Relaxed structures from a DFT study of SiMe4 adsorbed on a free monolayer of WSe2

They can include metastable forms and reference structures, such as a clean host or a free molecule. Learned potentials proposed many of the starting structures, and made any amorphous part.

A slab (C4H12Se32SiW16), relaxed in r2SCAN+rVV10 with the first atom held:
65
Lattice="13.1999 0 0 -6.5999 11.4314 0 0 0 24" pbc="T T F"
Se 1.65 0.953 5
Se 4.95 0.953 5
Se 8.25 0.953 5
Se 11.55 0.954 5
Se 0 3.811 5
Se 3.3 3.812 5
Se 6.6 3.811 5
Se 9.9 3.811 5
Se -1.651 6.669 5
Se 1.65 6.669 5
Se 4.95 6.669 5
Se 8.25 6.669 5
Se -3.3 9.527 5.001
Se 0 9.528 5
Se 3.3 9.527 5
Se 6.6 9.528 5
W 0 1.906 6.664
W 3.3 1.905 6.664
W 6.6 1.906 6.664
W 9.9 1.906 6.665
W -1.65 4.764 6.664
W 1.649 4.764 6.665
W 4.951 4.763 6.665
W 8.25 4.764 6.664
W -3.3 7.622 6.665
W -0.001 7.622 6.663
W 3.3 7.623 6.665
W 6.601 7.622 6.663
W -4.95 10.48 6.665
W -1.65 10.48 6.665
W 1.65 10.479 6.664
W 4.95 10.479 6.664
Se 1.65 0.954 8.33
Se 4.95 0.954 8.33
Se 8.25 0.953 8.329
Se 11.55 0.953 8.329
Se -0.002 3.811 8.33
Se 3.3 3.809 8.327
Se 6.601 3.811 8.33
Se 9.9 3.812 8.329
Se -1.65 6.669 8.329
Se 1.647 6.671 8.327
Se 4.952 6.67 8.327
Se 8.249 6.669 8.329
Se -3.3 9.527 8.329
Se 0 9.527 8.329
Se 3.3 9.529 8.33
Se 6.6 9.527 8.33
H 1.731 4.823 10.787
H 4.845 4.812 10.794
H 3.302 7.517 10.784
C 1.752 4.848 11.879
C 4.813 4.827 11.886
C 3.301 7.488 11.876
H 1.71 3.814 12.23
H 4.835 3.789 12.229
H 5.73 5.312 12.234
H 0.841 5.351 12.213
H 2.422 8.042 12.217
H 4.188 8.028 12.219
Si 3.287 5.723 12.504
C 3.282 5.727 14.376
H 3.276 4.71 14.776
H 2.402 6.242 14.769
H 4.165 6.233 14.774

A slab (C4H12Se32SiW16), relaxed in r2SCAN+rVV10 with the first atom held:
65
Lattice="13.1999 0 0 -6.5999 11.4314 0 0 0 24" pbc="T T F"
Se 1.65 0.953 5
Se 4.951 0.953 4.998
Se 8.251 0.953 4.999
Se 11.55 0.953 4.999
Se 0 3.811 4.999
Se 3.301 3.811 4.998
Se 6.601 3.811 5
Se 9.9 3.811 5
Se -1.65 6.668 4.999
Se 1.651 6.669 4.999
Se 4.951 6.668 4.999
Se 8.251 6.668 5
Se -3.3 9.526 4.998
Se 0.001 9.526 4.999
Se 3.3 9.526 4.999
Se 6.601 9.526 4.998
W -0.001 1.907 6.664
W 3.302 1.907 6.663
W 6.601 1.906 6.663
W 9.9 1.906 6.664
W -1.65 4.763 6.664
W 1.65 4.763 6.662
W 4.951 4.763 6.664
W 8.251 4.763 6.665
W -3.299 7.621 6.663
W 0.001 7.621 6.663
W 3.301 7.621 6.663
W 6.601 7.621 6.664
W -4.949 10.477 6.663
W -1.65 10.479 6.662
W 1.651 10.479 6.663
W 4.951 10.479 6.663
Se 1.651 0.953 8.322
Se 4.952 0.952 8.328
Se 8.25 0.953 8.328
Se 11.549 0.952 8.329
Se 0.001 3.812 8.329
Se 3.3 3.812 8.328
Se 6.6 3.811 8.329
Se 9.901 3.811 8.329
Se -1.65 6.669 8.328
Se 1.651 6.668 8.328
Se 4.951 6.668 8.328
Se 8.251 6.669 8.329
Se -3.297 9.526 8.328
Se 0 9.527 8.328
Se 3.301 9.527 8.328
Se 6.599 9.526 8.329
H 0.097 1.848 10.816
H 3.216 1.854 10.805
H -4.943 10.58 10.806
C 0.13 1.83 11.908
C 3.192 1.834 11.897
C -4.935 10.612 11.899
H 4.107 1.342 12.236
H 3.223 2.87 12.245
H -4.049 10.069 12.236
H 7.385 10.064 12.248
H 12.419 1.336 12.255
H 0.099 2.866 12.254
Si 1.664 0.947 12.523
C 1.671 0.944 14.396
H 0.791 0.433 14.795
H 2.555 0.436 14.788
H 1.671 1.962 14.794
